{"compound": "Pd2In3", "space_group": "P-3m1", "system": "r2SCAN lattice parameters and atomic positions", "method": "DFT (r2SCAN)", "resistivity–mean free path product for transport along a, constant-λ approximation [×10⁻¹⁶ Ω m²]": 13.2, "product of bulk resistivity and electron mean free path for current along c, with constant mean free path [×10⁻¹⁶ Ω m²]": 19.5, "ρ0λ from the directionally averaged conductivity in the constant-mean-free-path approximation [×10⁻¹⁶ Ω m²]": 14.8}
{"compound": "the gas-phase dissociation FeOBr → FeO + Br", "method": "r2SCAN-D4//ωB97X-D3(BJ)", "remark": "not checked against measurements; the double hybrid and the other functionals disagree", "0 K bond dissociation energy [eV]": 3.48}